rutile-type WO2; DFT (PBEsol) (remark: doubtful); density of electronic states g(E) within roughly 0.2 eV on either side of the Fermi level: 0.228 states/eV per atom
Pd3Li (Pm-3m); DFT (PBE); density of electronic states g(E) within roughly 0.2 eV on either side of the Fermi level: 0.986 states/eV per atom; average vF: 3.084 10⁵ m/s; G_VRH: 41.16 GPa; aggregate Young's modulus Y (VRH): 111.0 GPa; elastic tensor component C11: 152.3 GPa; elastic tensor component C12: 106.8 GPa